Simulation summary

Within r²SCAN+D4, a ZrAs<sub>3</sub>(001) slab (space group P2<sub>1</sub>/m, no. 11) is found to have a surface energy of 0.28 J/m². Within PBEsol, a Hf<sub>2</sub>TaSi<sub>2</sub>(210) slab (space group P4/mbm, no. 127) is found to have a surface energy of 2.75 J/m². a La<sub>16</sub>SmIr<sub>15</sub>O<sub>48</sub>(01-1) slab (space group P-1, no. 2) was studied in r²SCAN (remark: may be polar), where its surface energy equals 1.39 J/m². Within r²SCAN, a CaPtCu<sub>4</sub>(20-21) slab (space group P-6m2, no. 187) is found to have a surface energy of 1.41 J/m². Within r²SCAN, a Hf<sub>7</sub>SnO(10-11) slab (space group P3m1, no. 156) is found to have a surface energy of 1.82 J/m². Within r²SCAN, a Ni<sub>5</sub>Mn<sub>2</sub>O<sub>8</sub>(001) slab (space group Immm, no. 71) (remark: may be polar) is found to have a surface energy of 1.07 J/m². a VO[BO<sub>2</sub>F(OH)](-111) slab (space group P-1, no. 2) was studied in r²SCAN+U+rVV10 (remark: perhaps lowered by a distortion), where its surface energy equals 0.25 J/m². a PaVO<sub>5</sub>(210) slab (space group Pma2, no. 28) was studied in r²SCAN, where its surface energy equals 0.73 J/m². The (121) surface of Lu2O(CO3)2 (space group P42/m) was studied in r²SCAN+rVV10, where its surface energy equals 0.63 J/m². The (01-1) surface of Ag4PbMg13In2Te20 (space group P1) was studied in r²SCAN+rVV10 (remark: may be polar), where its surface energy equals 0.47 J/m². an Al<sub>2</sub>SbO<sub>5</sub>F(210) slab (space group Pnma, no. 62) was studied in r²SCAN, where its surface energy equals 1.32 J/m². a Rh<sub>2</sub>GeAs(011) slab (space group Pmn2<sub>1</sub>, no. 31) was studied in r²SCAN, where its surface energy equals 1.50 J/m². Within r²SCAN, a BaSrScGaSnO<sub>3</sub>(201) slab (space group P4/nmm, no. 129) is found to have a surface energy of 0.69 J/m². Within r²SCAN, a ZnMoN<sub>2</sub>(11-20) slab (space group R3m, no. 160) is found to have a surface energy of 2.53 J/m². a CaPtGa<sub>2</sub>(170) slab (space group Cmcm, no. 63) was studied in r²SCAN, where its surface energy equals 1.01 J/m². Within r²SCAN+rVV10, the (10-12) surface of BSF (space group P3c1) (remark: may be polar) is found to have a surface energy of 0.41 J/m².